Task: estimate the DFT-LDA result for a (001) slab of Cr$_{6}$Rh$_{5}$Pt (space group Immm) (d$_{slab}$ = 11.2 Å) (remark: doubtful: the cells may be in different spin or electronic states, so their differences needn't come from the stated change).
Answer: highest spin magnetic moment among all atomic sites 2.743 μ_B

Q: What does HSE06 hybrid DFT give for Pb substituting for Al (next to 6 Al, 2 Cu, 1 Mo and 3 W) in W3MoCu2Al10 (space group P4/mmm) (1 in 20)?
A: The N(E) within ~0.4 eV of E$_{F}$ is 0.125 states/eV per atom.

Task: estimate the r²SCAN+SOC result for the (10-10) surface of Hf2Zr7 (space group P-62m) (22.4 Å film).
Answer: N(E) within ~0.2 eV of E$_{F}$ 1.190 states/eV per atom

Q: What does PET-OMAD-S (machine-learned potential) give for a copper-on-zinc substitution in V$_{2}$Ir$_{3}$Zn (space group P4/mmm) (1 out of 4)?
A: The ΔE$_{sub}$ is 0.67 eV.

Task: estimate the r2SCAN meta-GGA result for a lead-on-indium substitution (12-fold site) in CaZnIn$_{5}$ (space group P4/mmm) (1 out of 20).
Answer: N(E) within ~0.4 eV of E$_{F}$ 0.378 states/eV per atom

Task: estimate the HSE06 hybrid DFT result for a hafnium-on-zirconium substitution in YZrZn (space group Cmcm) (1 out of 12).
Answer: N(E) within ~0.4 eV of E$_{F}$ 0.637 states/eV per atom

Q: What does SOGGA give for a silver-on-copper substitution in SrAu$_{4}$CuGa$_{2}$ (space group R-3m) (1 out of 4) (remark: doubtful: it includes the strain energy of another functional's geometry)?
A: The ΔE$_{sub}$ is 0.40 eV.

Task: estimate the HSE06 hybrid DFT result for a bromine-on-oxygen substitution in spinel Mg$_{2}$VO$_{4}$ (1 out of 16).
Answer: N(E) within ~0.4 eV of E$_{F}$ 0.000 states/eV per atom, total magnetization of the cell 5 μ_B and highest spin magnetic moment among all atomic sites 1.534 μ_B

Q: What does HSE06 hybrid DFT give for a (10-10) film of La6In2Sb (about 8 Å thick (on the ordered crystal's own axes), with Ga for the outermost In) (remark: doubtful)?
A: The N(E) within ~0.2 eV of E$_{F}$ is 1.175 states/eV per atom.

Task: estimate the PET-OMat-S (machine-learned potential) result for a neutral titanium vacancy in Zr$_{4}$TiIn$_{5}$ (space group P4/mmm) (40-atom supercell, elemental reference states).
Answer: formation enthalpy 0.83 eV

Task: estimate the SCAN result for Si$_{8}$Ge$_{3}$C$_{3}$Sn$_{2}$ (space group Pm).
Answer: N(E) within ~0.4 eV of E$_{F}$ 0.103 states/eV per atom

Q: What does DFT (PBEsol) give for an aluminum-on-zinc substitution in NiZnAs (space group F-43m) (1 out of 8)?
A: The ΔE$_{sub}$ is -0.81 eV.

Task: estimate the PET-OMAD-S (machine-learned potential) result for the (110) surface of Ca2Sn2AsP (space group P4mm) (8.9 Å film).
Answer: specific surface energy 0.41 J/m²

Task: estimate the DFT (PBEsol) result for a (100) slab of Rh$_{3}$BSn (space group I4/mcm) (d$_{slab}$ = 8.6 Å).
Answer: N(E) within ~0.2 eV of E$_{F}$ 0.477 states/eV per atom

Task: estimate the optB88-vdW result for Sn substituting for Al (site 1 of 2) in MgZr12Al3 (space group P4/mmm) (1 in 6) (remark: doubtful: it includes the strain energy of another functional's geometry).
Answer: ΔE$_{sub}$ 0.13 eV

Task: estimate the vdW-DF-C09 result for Nb2B3 (space group Cmcm).
Answer: theoretical VBM–CBM gap 0.00 eV